{"formula": "monoclinic Ga6As3P2Sb", "sg": "Cm", "case": "uniaxial strain ε = +1% along [001]", "xc": "LC-ωPBE", "lowest photon energy hν with α ≥ 10 μm⁻¹ [eV]": 5.788, "reflectivity R(λ = 589 nm) [%]": 20.09, "index of refraction n for 589 nm light": 2.625, "Im(ñ) at 589 nm": 0.000, "index of refraction n for 193 nm light": 4.167, "Im(ñ) at 193 nm": 0.828}
{"formula": "Cs2MnF6", "sg": "P-3m1", "xc": "HSE06", "lowest photon energy hν with α ≥ 10 μm⁻¹ [eV]": 6.623, "reflectivity R(λ = 589 nm) [%]": 5.088, "index of refraction n for 589 nm light": 1.583, "Im(ñ) at 589 nm": 0.000, "index of refraction n for 193 nm light": 2.072, "Im(ñ) at 193 nm": 0.024}
{"formula": "AuZnI3", "sg": "C2/m", "xc": "GW (G0W0 from r2SCAN)", "remark": "doubtful: the cell's symmetry or starting geometry may have kept it from a lower structure", "lowest photon energy hν with α ≥ 10 μm⁻¹ [eV]": 2.908, "reflectivity R(λ = 589 nm) [%]": 19.01, "index of refraction n for 589 nm light": 2.546, "Im(ñ) at 589 nm": 0.002, "index of refraction n for 193 nm light": 2.424, "Im(ñ) at 193 nm": 1.106}
{"formula": "chalcopyrite AgGaS2", "sg": "I-42d", "case": "+3.6% biaxial strain in the (100) plane, other dimensions held", "xc": "r²SCAN", "lowest photon energy hν with α ≥ 10 μm⁻¹ [eV]": 2.747, "reflectivity R(λ = 589 nm) [%]": 22.19, "index of refraction n for 589 nm light": 2.767, "Im(ñ) at 589 nm": 0.189, "index of refraction n for 193 nm light": 2.464, "Im(ñ) at 193 nm": 1.486, "expt.": "unstrained AgGaS2 (chalcopyrite, I-42d): refractive index 2.4 (mid-infrared)"}
{"formula": "rhombohedral LiCa2AgCl6", "sg": "R3", "case": "under an applied pressure of 0.5 GPa", "xc": "PBEsol", "lowest photon energy hν with α ≥ 10 μm⁻¹ [eV]": 4.985, "reflectivity R(λ = 589 nm) [%]": 10.11, "index of refraction n for 589 nm light": 1.932, "Im(ñ) at 589 nm": 0.000, "index of refraction n for 193 nm light": 2.473, "Im(ñ) at 193 nm": 0.703}
{"formula": "orthorhombic Fr3KBrCl3", "sg": "Amm2", "xc": "r2SCAN+rVV10", "lowest photon energy hν with α ≥ 10 μm⁻¹ [eV]": 5.683, "reflectivity R(λ = 589 nm) [%]": 6.285, "index of refraction n for 589 nm light": 1.669, "Im(ñ) at 589 nm": 0.000, "index of refraction n for 193 nm light": 2.018, "Im(ñ) at 193 nm": 0.310}
{"formula": "cubic PbHfO3", "xc": "PBEsol", "lowest photon energy hν with α ≥ 10 μm⁻¹ [eV]": 3.175, "reflectivity R(λ = 589 nm) [%]": 23.17, "index of refraction n for 589 nm light": 2.856, "Im(ñ) at 589 nm": 0.000, "index of refraction n for 193 nm light": 2.184, "Im(ñ) at 193 nm": 2.293}
{"formula": "B3 MgSe", "xc": "HSE06", "lowest photon energy hν with α ≥ 10 μm⁻¹ [eV]": 4.831, "reflectivity R(λ = 589 nm) [%]": 13.06, "index of refraction n for 589 nm light": 2.132, "Im(ñ) at 589 nm": 0.000, "index of refraction n for 193 nm light": 2.939, "Im(ñ) at 193 nm": 1.688, "expt.": "MgSe (rock salt, Fm-3m): refractive index 2.44 (at 589 nm)"}
{"formula": "La4TiZrO10", "sg": "Amm2", "xc": "HSE06", "lowest photon energy hν with α ≥ 10 μm⁻¹ [eV]": 5.023, "reflectivity R(λ = 589 nm) [%]": 10.87, "index of refraction n for 589 nm light": 1.983, "Im(ñ) at 589 nm": 0.000, "index of refraction n for 193 nm light": 2.454, "Im(ñ) at 193 nm": 0.426}
{"formula": "cubic FrKGaAgCl6", "sg": "F-43m", "case": "in the unit cell of FrKScAgCl6", "xc": "TM", "lowest photon energy hν with α ≥ 10 μm⁻¹ [eV]": 3.208, "reflectivity R(λ = 589 nm) [%]": 13.08, "index of refraction n for 589 nm light": 2.129, "Im(ñ) at 589 nm": 0.080, "index of refraction n for 193 nm light": 2.100, "Im(ñ) at 193 nm": 0.561}
{"formula": "Ga2ScB2N5", "sg": "R3m", "case": "on the lattice of Ga2AlB2N5", "xc": "HSE06", "lowest photon energy hν with α ≥ 10 μm⁻¹ [eV]": 4.245, "reflectivity R(λ = 589 nm) [%]": 16.24, "index of refraction n for 589 nm light": 2.350, "Im(ñ) at 589 nm": 0.000, "index of refraction n for 193 nm light": 2.797, "Im(ñ) at 193 nm": 0.668}
{"formula": "body-centered cubic Ag3PO4", "xc": "r²SCAN", "lowest photon energy hν with α ≥ 10 μm⁻¹ [eV]": 4.158, "reflectivity R(λ = 589 nm) [%]": 12.53, "index of refraction n for 589 nm light": 2.094, "Im(ñ) at 589 nm": 0.056, "index of refraction n for 193 nm light": 2.009, "Im(ñ) at 193 nm": 0.944, "expt.": "refractive index 1.975 (cubic H2_1, at 589 nm)"}
{"formula": "hexagonal LiO", "xc": "PBEsol", "lowest photon energy hν with α ≥ 10 μm⁻¹ [eV]": 4.149, "reflectivity R(λ = 589 nm) [%]": 10.95, "index of refraction n for 589 nm light": 1.988, "Im(ñ) at 589 nm": 0.032, "index of refraction n for 193 nm light": 1.830, "Im(ñ) at 193 nm": 0.016}
{"formula": "tetragonal LiBSe2", "sg": "I-42d", "case": "uniaxial strain ε = -1% along [001]", "xc": "r²SCAN", "lowest photon energy hν with α ≥ 10 μm⁻¹ [eV]": 4.181, "reflectivity R(λ = 589 nm) [%]": 19.90, "index of refraction n for 589 nm light": 2.611, "Im(ñ) at 589 nm": 0.000, "index of refraction n for 193 nm light": 2.602, "Im(ñ) at 193 nm": 2.467}
{"formula": "chalcopyrite CuBSe2", "sg": "I-42d", "case": "+0.5% isotropic strain within the (100) plane", "xc": "r²SCAN", "lowest photon energy hν with α ≥ 10 μm⁻¹ [eV]": 2.684, "reflectivity R(λ = 589 nm) [%]": 30.07, "index of refraction n for 589 nm light": 3.428, "Im(ñ) at 589 nm": 0.003, "index of refraction n for 193 nm light": 2.706, "Im(ñ) at 193 nm": 1.745}
{"formula": "orthorhombic Mg2C3", "sg": "Pnnm", "case": "under an applied pressure of 6 GPa", "xc": "r²SCAN", "lowest photon energy hν with α ≥ 10 μm⁻¹ [eV]": 3.338, "reflectivity R(λ = 589 nm) [%]": 20.57, "index of refraction n for 589 nm light": 2.660, "Im(ñ) at 589 nm": 0.000, "index of refraction n for 193 nm light": 1.173, "Im(ñ) at 193 nm": 0.947}
{"formula": "tetragonal NaLi2MoO4", "sg": "P-42c", "xc": "PBEsol", "lowest photon energy hν with α ≥ 10 μm⁻¹ [eV]": 4.436, "reflectivity R(λ = 589 nm) [%]": 10.16, "index of refraction n for 589 nm light": 1.924, "Im(ñ) at 589 nm": 0.131, "index of refraction n for 193 nm light": 2.185, "Im(ñ) at 193 nm": 0.854}
{"formula": "monoclinic YInCu2Te4", "sg": "P2/m", "xc": "mBJ", "lowest photon energy hν with α ≥ 10 μm⁻¹ [eV]": 1.584, "reflectivity R(λ = 589 nm) [%]": 35.03, "index of refraction n for 589 nm light": 3.528, "Im(ñ) at 589 nm": 1.104, "index of refraction n for 193 nm light": 1.432, "Im(ñ) at 193 nm": 1.985}
{"formula": "γ-TeO2", "sg": "P212121", "case": "+2% uniaxial strain along [001]", "xc": "HSE06", "lowest photon energy hν with α ≥ 10 μm⁻¹ [eV]": 4.718, "reflectivity R(λ = 589 nm) [%]": 11.52, "index of refraction n for 589 nm light": 2.027, "Im(ñ) at 589 nm": 0.000, "index of refraction n for 193 nm light": 2.179, "Im(ñ) at 193 nm": 0.943, "expt.": "unstrained TeO2 (phase not stated): refractive index 2.26 (single crystal, at 630 nm, anomalous Bragg diffraction geometry)"}
{"formula": "BeCu2GeS4", "sg": "I-4", "case": "-1% biaxial strain in the (001) plane", "xc": "GW (G0W0 from r2SCAN)", "lowest photon energy hν with α ≥ 10 μm⁻¹ [eV]": 2.644, "reflectivity R(λ = 589 nm) [%]": 25.35, "index of refraction n for 589 nm light": 3.028, "Im(ñ) at 589 nm": 0.007, "index of refraction n for 193 nm light": 2.503, "Im(ñ) at 193 nm": 1.703}
{"formula": "orthorhombic InWN3", "sg": "Pmc21", "xc": "RS-DDH", "lowest photon energy hν with α ≥ 10 μm⁻¹ [eV]": 2.301, "reflectivity R(λ = 589 nm) [%]": 37.09, "index of refraction n for 589 nm light": 4.092, "Im(ñ) at 589 nm": 0.300, "index of refraction n for 193 nm light": 2.271, "Im(ñ) at 193 nm": 1.756}
{"formula": "orthorhombic K2Li4SbAs", "sg": "Pmm2", "xc": "DD-r2SCANH", "lowest photon energy hν with α ≥ 10 μm⁻¹ [eV]": 3.075, "reflectivity R(λ = 589 nm) [%]": 19.67, "index of refraction n for 589 nm light": 2.593, "Im(ñ) at 589 nm": 0.043, "index of refraction n for 193 nm light": 1.119, "Im(ñ) at 193 nm": 1.857}
{"formula": "cation-ordered rock-salt Li3NbO4", "xc": "HSE06", "lowest photon energy hν with α ≥ 10 μm⁻¹ [eV]": 6.160, "reflectivity R(λ = 589 nm) [%]": 10.33, "index of refraction n for 589 nm light": 1.947, "Im(ñ) at 589 nm": 0.000, "index of refraction n for 193 nm light": 2.942, "Im(ñ) at 193 nm": 0.383}
{"formula": "MgBi2O6", "sg": "P42/mnm", "case": "+2% biaxial strain in the (001) plane", "xc": "HSE06", "lowest photon energy hν with α ≥ 10 μm⁻¹ [eV]": 2.857, "reflectivity R(λ = 589 nm) [%]": 17.45, "index of refraction n for 589 nm light": 2.412, "Im(ñ) at 589 nm": 0.214, "index of refraction n for 193 nm light": 1.750, "Im(ñ) at 193 nm": 0.826}